First-principles data

1. fcc Cu Σ13 (320)[001] symmetric tilt GB with S at the boundary, substitutional (Cu replaced), solute loading 4.34 atoms per nm²: LAK + Landauer transport (remark: the same calculation in r2SCAN missed its lab check on pure metals' clean boundaries; the solute changed the boundary's structure; may not be converged) excess specific resistance relative to the clean boundary 0.629 fΩ m², AR 0.749 fΩ m², mean electron reflectance 46.5 %, area-normalised Landauer conductance, G/A 0.6214 ×10¹⁵ S/m²
2. Si at the Σ11 (113)[1-10] symmetric tilt grain boundary in fcc Rh, substituting for Rh, 1.19 solute atoms per nm²: PBEsol + Landauer transport (remark: the same calculation in r2SCAN missed its lab check on pure metals' clean boundaries; may not be converged) excess specific resistance relative to the clean boundary 0.055 fΩ m², AR 0.256 fΩ m², mean electron reflectance 37.6 %, area-normalised Landauer conductance, G/A 1.466 ×10¹⁵ S/m²
3. hydrogen-containing 70° asymmetric GB with boundary planes (10 -6 -4 1) and (8 -6 -2 -9) in hcp ruthenium, lowest-energy decoration found, 1.99 solute atoms per nm²: LAK + Landauer transport (remark: the same calculation in r2SCAN missed its lab check on pure metals' clean boundaries) excess specific resistance relative to the clean boundary -0.004 fΩ m², AR 0.762 fΩ m², 1 − T̄ for electrons incident from the (10 -6 -4 1) grain (T̄ = mean transmission probability) 51.7 %, 1 − T̄ for electrons incident from the (8 -6 -2 -9) grain (T̄ = mean transmission probability) 57.5 %, area-normalised Landauer conductance, G/A 0.7170 ×10¹⁵ S/m²
4. interstitial C at the asymmetric 48.9° grain boundary (1 -4 0)/(-10 -2 7) (Σ51) in bcc Mo, site ranked 37 of 123 from the most stable by a learned potential, 0.81 solute atoms per nm²: LAK + Landauer transport (remark: the same calculation in r2SCAN missed its lab check on pure metals' clean boundaries; the solute changed the boundary's structure) excess specific resistance relative to the clean boundary -0.053 fΩ m², AR 1.01 fΩ m², 1 − T̄ for electrons incident from the (1 -4 0) grain (T̄ = mean transmission probability) 55.3 %, 1 − T̄ for electrons incident from the (-10 -2 7) grain (T̄ = mean transmission probability) 53.1 %, area-normalised Landauer conductance, G/A 0.5350 ×10¹⁵ S/m²
5. Σ3 (111) symmetric tilt grain boundary about the [1-10] axis in CsCl-type NiAl, with P substituting for Ni, solute coverage of 3.52 nm⁻²: LAK + Landauer transport (remark: the same calculation in r2SCAN missed its lab check on pure metals' clean boundaries; may not be converged) excess specific resistance relative to the clean boundary 0.494 fΩ m², AR 1.21 fΩ m², mean electron reflectance 56.7 %, area-normalised Landauer conductance, G/A 0.4677 ×10¹⁵ S/m²
6. P at the Σ11 (113)[1-10] symmetric tilt grain boundary in fcc Ir, substituting for Ir, 1.17 solute atoms per nm²: PBEsol+SOC + Landauer transport (remark: the same calculation in r2SCAN missed its lab check on pure metals' clean boundaries; may not be converged) excess specific resistance relative to the clean boundary 0.071 fΩ m², AR 0.399 fΩ m², mean electron reflectance 43.6 %, area-normalised Landauer conductance, G/A 1.093 ×10¹⁵ S/m²
7. O occupying an interstitial site at an asymmetric Σ = 75 grain boundary (52.2°, boundary planes (3 -4 0) and (2 -11 10)) in CsCl-type RuAl, MLIP stability rank 115/127 (rank 1 most stable), solute coverage 0.75 atoms/nm²: LAK + Landauer transport (remark: the same calculation in r2SCAN missed its lab check on pure metals' clean boundaries) excess specific resistance relative to the clean boundary 0.201 fΩ m², AR 1.61 fΩ m², 1 − T̄ for electrons incident from the (3 -4 0) grain (T̄ = mean transmission probability) 68.5 %, 1 − T̄ for electrons incident from the (2 -11 10) grain (T̄ = mean transmission probability) 68.7 %, area-normalised Landauer conductance, G/A 0.4253 ×10¹⁵ S/m²
8. Ti in place of Si at the (011) twin boundary in C54-phase TiSi2, 0.88 solute atoms per nm², with a the shortest axis and c the longest: r²SCAN + Landauer transport (remark: this method missed its lab check on pure metals' clean boundaries; may not be converged) excess specific resistance relative to the clean boundary 0.247 fΩ m², AR 1.07 fΩ m², mean electron reflectance 39.7 %, area-normalised Landauer conductance, G/A 0.3691 ×10¹⁵ S/m²